First-principles data

methylated a-SiO₂ (SiOCH model) with 2.8 Si-CH₃ and 1.4 OH per nm², 1,2,4-triazole adsorbed, 1.45 nm² periodic slab, gas held at 10 Pa / transition-state theory on optB88-vdW//r2SCAN+rVV10 (remark: not checked against measurements; one patch of a glass that a learned potential made; the slab may have a lower form) / common logarithm of the fraction of sites occupied by the intact molecule at equilibrium at 250 °C, disregarding reactions -3.1
H–N bond scission of NH* to H* + N* over Mo(111) / r2SCAN+rVV10//rev-vdW-DF2 (remark: the same calculation in rev-vdW-DF2 missed its lab check) / ETS − EIS, with the adsorbed reactant as initial state 0.80 eV
4H-carborundum, N–As complex (N(C)–As(Si)), 4H, q = 0, Cs symmetry / r2SCAN meta-GGA / average distance between the defect N atom and 3 neighboring Si atoms 1.755 Å / total spin magnetic moment 0 μ_B
amorphous oxide with a metal composition of In:Ga:Zn = 4:1:1, In atom (bonded to 5 O; 3.80 Å from the defect) at an O vacancy (charge 0; the missing O was bonded to 1 In, 1 Ga and 2 Zn; nearest metals Ga at 1.6 Å, In at 1.7 Å, Zn at 2.4 Å, Zn at 2.5 Å and Zn at 3.5 Å) / HSE06 on r2SCAN geometries (remark: such values missed their lab check, which had only other elements; a learned potential made the glass) / indium-115 quadrupolar coupling C_Q 65 MHz
bare TiN(100), reaction [C2H3O2]* + MoOCl4 → Cl* + [C2H3O2]MoOCl3* at a full inhibitor layer of acetic acid (bound by AcOH → C2H3O2* + ½ H2; 5.6 per nm²), 1.78 nm² cell / rev-vdW-DF2//r2SCAN+rVV10 (remark: not checked against measurements; an unconfirmed saddle; the adsorbed precursor is ionized, so this holds only at about one per cell) / reaction barrier from the adsorbed state 2.32 eV
a-InGaZnO₄ cooled at a rate of 3 × 10¹² K/s, O atom (bonded to 1 In, 1 Ga and 2 Zn at 1.85 to 2.21 Å), non-defective cell, melt-quench realization 1 / HSE06 on r2SCAN geometries (remark: such values missed their lab check; a learned potential made the glass) / ¹⁷O quadrupole coupling constant (C_Q) 3.33 MHz
gaseous Mo(EtCp)(CO)(NO), name: carbonyl(ethylcyclopentadienyl)(nitrosyl)molybdenum / B2GP-PLYP-D3(BJ)//ωB97X-D3(BJ) (remark: not checked against measurements; spin-contaminated) / vertical electron affinity EA_v 0.61 eV / EA (adiabatic) 0.95 eV / vertical detachment energy of the anion 2.34 eV
amorphous Ga₂O₃ (a-Ga₂O₃), Ga atom (neighbours O at 1.84, 1.87 and 1.89 Å; nearest metal Ga at 3.01 Å; 1.67 Å from the defect) with the most spin in its sphere at an O vacancy (charge +1; the missing O was bonded to 3 Ga; nearest metals Ga at 1.7 Å, Ga at 2.1 Å, Ga at 2.4 Å, Ga at 3.2 Å and Ga at 3.4 Å) / LAK on r2SCAN geometries (remark: not checked against measurements; a learned potential made the glass; the isotropic part lacks core polarization; this form is never the stable one in HSE06) / isotropic hyperfine parameter for ⁶⁹Ga 3787 MHz / smallest-magnitude principal value of the ⁶⁹Ga hyperfine tensor 3706 MHz / intermediate-magnitude ⁶⁹Ga A-tensor principal component 3708 MHz / largest-magnitude principal value of the ⁶⁹Ga hyperfine tensor 3948 MHz
adsorbate-free Rh(111), surface Rh atom (bonded to 9 Rh, and to Cl of the adsorbate; level with the adsorbate-free surface's top heavy atom; one of 4 alike) beside reacted NbCl5 (split into Cl4Nb (on Rh) and Cl (on Rh)), 1.01 nm⁻² coverage / r2SCAN on r2SCAN+rVV10 geometries (remark: other products may be lower) / ground-state QTAIM charge of Rh 0.07 e / final-state Bader charge of Rh, including the core-hole charge -0.05 e / spread of initial-state Rh 3d5/2 binding-energy shifts over like sites (maximum minus minimum) 0.13 eV
electron-impact ion-pair formation from gas-phase RuCl₂(OH) yielding RuCl₂⁺ and OH⁻ / PBE0-D3(BJ)//ωB97X-D3(BJ) (remark: not checked against measurements; a ground state's spin is unsure) / thermochemical threshold at 0 K 10.52 eV
CrB-type HfAl in Cmcm / r2SCAN meta-GGA (remark: not checked against measurements) / ħ²ω_p² (Drude, E ∥ a) 42.6 eV² / bb component of the squared intraband plasma frequency, (ħω_p,bb)² 12.7 eV² / square of the intraband plasma energy along the c axis 14.6 eV²
zinc-blende boron monophosphide, Hf substitutional on B (Hf(B)), defect charge +1, Hf in a relaxed off-site position, scattering by free carriers excluded, 1e20 defects per cm³ / PBEsol (partly with r2SCAN force constants) + T-matrix and Boltzmann transport (remark: the same calculation in r2SCAN missed its lab check on dopants that give free carriers; from a small supercell, whose images affect the defect strongly) / phonon heat conductivity at a temperature of 200 K 132 W/m-K / phonon heat conductivity at a temperature of 400 K 80.5 W/m-K / phonon heat conductivity at a temperature of 600 K 63.3 W/m-K
gas-phase reaction Ta(NMe2)5 + HF → TaF(NMe2)4 + HNMe2 / ωB97M-V//PBE0-D3(BJ) (remark: not checked against measurements) / reaction enthalpy ΔHr at T = 298 K -113.0 kJ mol⁻¹ / Gibbs free energy of reaction at 298 K and 1 bar -128 kJ mol⁻¹ / Gibbs free energy of reaction at 500 K and 1 bar -137 kJ mol⁻¹ / Gibbs free energy of reaction at 700 K and 1 bar -145 kJ mol⁻¹
gas-phase ion-pair formation e⁻ + InCl2(OtBu) → InCl2⁻ + OtBu⁺ (rearranged) + e⁻ / PBE0-D3(BJ)//ωB97X-D3(BJ) (remark: not checked against measurements) / thermochemical threshold at 0 K 5.54 eV
the gas-phase reaction BF3(thf) → BF3 + THF, thf: tetrahydrofuran / a collision-limit estimate on CCSD(T)//PBE0-D3(BJ) (remark: not checked against measurements) / maximum possible log10 k∞ at 200 °C, k∞ in s⁻¹ 10.5 / maximum possible log10 k∞ at 300 °C, k∞ in s⁻¹ 11.9 / maximum possible log10 k∞ at 400 °C, k∞ in s⁻¹ 12.8
amorphous In-Zn oxide (In:Zn = 1:2), O atom (bonded to 4 Zn; 3.19 Å from the defect) at interstitial H (charge -1; as a hydroxyl; nearest metals Zn at 2.5 Å, Zn at 2.5 Å, Zn at 2.7 Å, In at 2.9 Å and Zn at 3.1 Å) / r2SCAN meta-GGA (remark: not checked against measurements; a learned potential made the glass; it may ionize in a larger cell; metals trap two of the electrons, and in HSE06 such forms are almost never as stable as charge +1; includes a lasting rearrangement of the glass; without the cell's charged background, about 0.2 eV higher per unit of positive charge; with the core hole its sign may differ) / O 1s binding energy shift in the initial-state approximation, relative to the O mean in the pristine film -0.18 eV / initial-state O 1s core-level binding energy shift relative to the same atom in the defect-free structure 0.26 eV
ZrO₂:Al (Pca2₁, 6.25% cation-site substitution, 1.56% of O sites vacant for charge balance), on a (001) polar-phase template at +2% epitaxial strain, in its own energetically favored orientation, one Zr₃₀Al₂O₆₃ quasirandom configuration / DFT-LDA (remark: not checked against measurements) / shortest axis of the pseudocubic unit cell 4.933 Å / bpc (apc ≤ bpc ≤ cpc) 5.100 Å / largest of the three pseudocubic cell lengths 5.293 Å
Ge diffusion along the Σ9 (221)[1-10] symmetric tilt grain boundary in fcc Au / DFT (PBEsol) (remark: the same calculation in r2SCAN missed its lab check) / E_segr vs the solute in its ground-state site in bulk Au (<0 = bound) -0.39 eV
GeBr⁺ + I + 2e⁻ channel in electron ionization of gaseous GeBrI / ωB97M-V//ωB97X-D3(BJ) (remark: not checked against measurements) / thermochemical threshold at 0 K 9.87 eV
gas-phase dissociative electron attachment e⁻ + SnMe(vinyl) → SnMe⁻ + C2H3 / B2GP-PLYP-D3(BJ)//ωB97X-D3(BJ) (remark: not checked against measurements) / thermochemical threshold at 0 K 1.98 eV
zinc-blende aluminum monophosphide, Sn substitutional on P (Sn(P)) / DD-RSH-CAM (remark: a charge may not be stable; this method missed its lab check) / highest stable charge state 2 e
dissociation of adsorbed CH₃CH into CH₃C* and H* on Si-terminated Mo₅Si₃(110) / harmonic transition-state theory on rev-vdW-DF2 (remark: this method missed its lab check on barriers) / lg(k_fwd/s⁻¹) at 200 °C 8.2 / lg(k_fwd/s⁻¹) at 300 °C 9.1 / lg(k_fwd/s⁻¹) at 400 °C 9.7 / log10 of the reverse reaction rate per site in s⁻¹ at unit coverages and 300 °C 4.9
gas-phase reaction HfCl3(OiPr) → HfCl3(OH) + propene / CCSD(T)//PBE0-D3(BJ) (remark: not checked against measurements) / reaction enthalpy ΔHr at T = 298 K 77.7 kJ mol⁻¹
polar orthorhombic (Pca21) HfO2 with Sr on 3.12% of the cation sites and compensating vacancies on 1.56% of the O sites, (111) film at 0% biaxial strain, one quasi-random Hf31SrO63 cell, lowest unconstrained path found for polarization reversal in 32 formula units / r2SCAN+rVV10 / transition-state volume per cation 33.74 Å^3 / calculated energy band gap (at the transition state) 4.30 eV